First-principles data

formula; space group; system; theory; remark; result
3-layer stack of InSe in AbbA BaaB AbbA stacking; -; bottom-up stacking notation, uppercase anions; optB86b-vdW; not checked against measurements; "perpendicular separation of neighbouring atomic planes across the gap between layers 1 and 2 from the bottom 3.072 angstrom; perpendicular separation of neighbouring atomic planes across the gap between layers 2 and 3 from the bottom 3.072 angstrom"
perovskite SrTiO3 with 4 Zr for Ti in 8 formula units; -; one quasi-random cell, stress-free, space group Cc; PBEsol; not checked against measurements; "lowest zone-center optical phonon frequency of the 40-atom cell without LO-TO splitting 34 cm^-1; highest optic-mode wavenumber at the Brillouin-zone centre (cell of 40 atoms, LO–TO splitting omitted) 809 cm^-1"
antipolar Pbca-ZrO2 with 6.25% of the host cations replaced by cerium; -; ε_xx = ε_yy = -1% referred to the polar phase's (001) plane, this phase's own lowest-energy orientation, one SQS realization, Zr30Ce2O64; r2SCAN+rVV10; -; "cell volume normalised by the number of cation sites 33.85 Å^3; half the trace of the in-plane stress tensor (tensile positive) -3.1 GPa"
hydroxyl-covered (0001) face of alpha-Al2O3 bearing 15.3 bridged OH groups per square nanometre; -; "C atom (in C8H11O2Si; bonded to 3 H and O; one of 2 alike) of the adsorbed product of the step O-H* + SiPh(OMe)3 → O-SiPh(OMe)2* + MeOH, surface coverage 0.73 nm⁻²"; r2SCAN ΔSCF on r2SCAN+rVV10 geometries; "not checked against measurements; the product may have lower forms"; "core-level C 1s binding-energy shift (relative to C bonded to 3 H and O in gaseous SiPh(OMe)3) -0.97 eV; initial-state part of the C 1s shift (relative to C bonded to 3 H and O in gaseous SiPh(OMe)3) -0.11 eV; final-state (screening) part of the C 1s shift (relative to C bonded to 3 H and O in gaseous SiPh(OMe)3) -0.86 eV"
wurtzite AlN with 16.7% Nd on the cation sublattice; -; fully relaxed Al40Nd8N48 supercell, one special quasi-random structure; r2SCAN; -; "static dielectric tensor component ε_11 = ε_22 at constant strain (3 ∥ c) 10.17; ε_∥(0) for E ∥ c at fixed strain 12.07"
*Rh(CH2CHCH2)(CO)2 + *O → *Rh(CO)2 + *CH2CH(CH2)O on Rh(211); -; -; harmonic transition-state theory on optB88-vdW//rev-vdW-DF2; "the same calculation in rev-vdW-DF2 missed its lab check on barriers; a lower path, on which other bonds change too, may exist"; "log10 of the forward reaction rate per site in s⁻¹ at unit coverages and 200 °C -12.0; log10 of the forward reaction rate per site in s⁻¹ at unit coverages and 300 °C -7.7; log10 of the forward reaction rate per site in s⁻¹ at unit coverages and 400 °C -4.7; log10 of the reverse rate coefficient in s⁻¹ per surface site at 300 °C, for unit coverages of the reacting species 2.4"
Lu6Ni2Ga; Immm; r2SCAN structure, axes a < b < c; HSE06 + Boltzmann transport with a constant relaxation time; "the same calculation in r2SCAN missed its lab check on Hall coefficients for a constant mean free path; a component's sign depends on the scattering that is assumed"; "295 K ordinary Hall coeff. (low field, B along a, − for electrons, + for holes) -1.42 ×10⁻¹⁰ m³/C; ordinary R_H at 295 K (H ∥ b, low-field limit, negative if electron-like) 15.0 ×10⁻¹⁰ m³/C; normal Hall coefficient at 295 K in a weak magnetic field parallel to c (negative for n-type conduction) 7.17 ×10⁻¹⁰ m³/C; direction-averaged ordinary low-field Hall coefficient R_H at 295 K (negative for electrons) 6.92 ×10⁻¹⁰ m³/C"
amorphous ternary oxide containing indium and zinc in a mole ratio of 1 to 1; -; "In atom (bonded to 6 O; 2.69 Å from the defect) at interstitial H (charge -1; as a hydroxyl; nearest metals Zn at 2.0 Å, In at 2.4 Å, In at 2.7 Å, In at 2.7 Å and In at 3.0 Å)"; r2SCAN; "such values missed their lab check, which had only other elements; a learned potential made the glass; metals trap two of the electrons, and in HSE06 such forms are almost never as stable as charge +1"; "¹¹⁵In quadrupolar coupling constant C_Q -188 MHz; electric field gradient asymmetry parameter 0.86"
isolated neutral Ta–Ir diatomic system; -; lowest-lying state found, measured from the free-atom dissociation limit; scalar-relativistic r2SCAN; not checked against measurements; interaction energy at a separation of 1 Å 276.4 eV
W2C; P-31m; substitutional Al impurity at the W site (Al_{W}), chemical-potential range limited by precipitation of the pure elements or by vacancies forming spontaneously, without other compounds as competing phases; RPBE on r2SCAN geometries; not checked against measurements; "solution energy of Al under W-rich conditions, relative to bulk Al 0.18 eV; solution energy of Al under C-rich conditions, relative to bulk Al 0.13 eV"
polar orthorhombic (Pca21) Hf0.5Zr0.5O2 with La on 12.5% of the cation sites and F on 6.25% of the anion sites; -; stress-free, one quasi-random Hf14Zr14La4O60F4 cell, uniform polarization reversal with oxygen crossing the cation planes, through Pbcm; r2SCAN+rVV10; "this method missed its lab check; real films switch at far lower fields"; "intrinsic coercive field from max. dE/dP along the path, forward switching 15.5 MV/cm; backward intrinsic coercive field (maximum-slope estimate from the switching path) 14.2 MV/cm"
L12 ScPd3; -; -; r2SCAN + Boltzmann transport; this method missed its lab check; "ρ_ph(295 K) 11.1 μΩ cm; ρ_ph(373 K) 14.0 μΩ cm; ρ_ph(673 K) 23.4 μΩ cm"
clean Cu(111); -; reaction SiH2I2 → SiH2I* + I*, 0.88 nm² slab cell, gas phase at 10 Pa; transition-state theory on rev-vdW-DF2//r2SCAN+rVV10; "this method missed its lab check on sticking probabilities; an upper limit; no saddle was found; the adsorbed molecule has a nearly broken bond"; "common logarithm of the net per-site reaction rate in s⁻¹ at 150 °C, competition from other reactions ignored 4.2; common logarithm of the net per-site reaction rate in s⁻¹ at 250 °C, competition from other reactions ignored 4.1; common logarithm of the net per-site reaction rate in s⁻¹ at 350 °C, competition from other reactions ignored 3.7; common logarithm of the net per-site reaction rate in s⁻¹ at 450 °C, competition from other reactions ignored 1.6"
T-phase (P4mm) KNbO3 (001) layer between two grounded Ir (001) contacts; -; 17 cation planes thick, ending in KO, fcc Ir strained to fit the film, abrupt single-domain model, planes counted from the interface that the polarization points away from; r2SCAN+rVV10; not checked against measurements; "layer-resolved density of states at E_F for cation layer 1 0.049 per eV per cation; layer-resolved density of states at E_F for cation layer 2 0.042 per eV per cation; layer-resolved density of states at E_F for cation layer 3 0.00090 per eV per cation; layer-resolved density of states at E_F for cation layer 4 0.0033 per eV per cation; layer-resolved density of states at E_F for cation layer 5 5.2e-05 per eV per cation; layer-resolved density of states at E_F for cation layer 6 0.00034 per eV per cation"
gas-phase dissociation InMe2Et → InMe2 + C2H5; -; -; B2GP-PLYP-D3(BJ)//ωB97X-D3(BJ); not checked against measurements; bond dissociation energy at 0 K 2.42 eV
gas-phase dissociation GaMe2(SiH3) → GaMe2 + SiH3; -; -; ωB97M-V//ωB97X-D3(BJ); not checked against measurements; bond dissociation energy at 0 K 2.96 eV
Ti(0001) with 0.8 Cl per nm² on its terrace; -; etch step *TiCl2 + *Cl → TiCl3(g) (the Ti is an adatom, and takes Cl from the terrace), 1.19 nm² cell; RPBE//r2SCAN+rVV10; "not checked against measurements; its electronic state is in doubt; other bonds change too; r2SCAN+rVV10's magnetism here may be an artefact"; surface reaction energy before product desorption 0.17 eV
sinoite (Si2N2O); -; complex formed by a substitutional B impurity at the Si site and interstitial H (B_{Si}–H_{i}), charge +1, spin 1/2, about C1 symmetry, nucleus: Si with 1 O at 1.61 Å and 3 N at 1.69 to 1.80 Å, 1.8 Å from the atom with the most spin; HSE06; -; "Voronoi atomic spin population ρ -0.003 electrons; l = 0 projected spin population in the atom's PAW sphere -0.003 electrons; PAW-sphere p spin population of the atom -0.008 electrons; d-orbital spin population in the atom's PAW sphere 0.002 electrons"
a-InGaZnO4; -; "Ga atom (bonded to 4 O; 2.50 Å from the defect) at interstitial H (charge -1; as a hydroxyl; nearest metals Ga at 2.5 Å, In at 2.7 Å, In at 2.9 Å, In at 2.9 Å and Zn at 3.0 Å)"; r2SCAN; "such values missed their lab check; a learned potential made the glass; it may ionize in a larger cell; metals trap two of the electrons, and in HSE06 such forms are almost never as stable as charge +1; includes a lasting rearrangement of the glass"; "⁷¹Ga quadrupole coupling constant (C_Q) -23.1 MHz; electric field gradient asymmetry parameter 0.89"
CoSi2; Fm-3m; fluorite structure, uniaxial tension along [111], all other stress components relaxed; r2SCAN; "not checked against measurements; approximate; only a few wavevectors were tested"; "critical true stress σ_c (phonon instability occurs first) 33.3 GPa; critical engineering tensile strain ε_c for the first lattice instability 23.5 %"
reaction GaF2I(g) + e⁻ → GaF2⁺(g) + I⁻(g) + e⁻; -; -; PBE0-D3(BJ)//ωB97X-D3(BJ); not checked against measurements; thermodynamic threshold energy at 0 K 9.25 eV
antipolar Pbca-HfO2 with 37.5% of the host cations replaced by tin; -; fully relaxed Hf20Sn12O64 supercell, one special quasi-random structure; r2SCAN+rVV10; -; "average AIM (Bader) charge of Sn 2.60 e; average AIM (Bader) charge of Hf 2.73 e; average AIM (Bader) charge of O -1.34 e"
clean Cu2O(111) surface; -; ordered monolayer of the thiol C12H10S (R-SH → RS* + H*, R = biphenyl-4-yl, H* on a surface anion), 3-molecule cell, 4.84 molecules/nm²; rev-vdW-DF2; "this kind of calculation missed its lab check; a non-stoichiometric surface may be more stable; the molecules pull a cation off the surface, and may etch it"; d_SAM (top uncoated-surface atom to top adsorbate atom, excl. H) 9.8 angstrom
silicon-rich amorphous SiN:H network in which H makes up 13% of the atoms (Si52N56H16 cell); -; reaction Si-H + H2O → Si-OH + H2 of one molecule with one Si-H bond, at one 1.48 Å bond picked as typical, with the attacked Si bonded to 1 H and 3 N, and the leaving H to 1 Si, with the molecule beside it, before it reacts; r2SCAN+rVV10; the glass is a bond-switching model; "distance between the attacked Si and the leaving H 1.47 angstrom; Si–O_mol distance at the attacked Si 3.81 angstrom; distance between the attacking molecule's oxygen and the transferring hydrogen 0.97 angstrom; H–H distance between the leaving and transferred atoms 2.62 angstrom"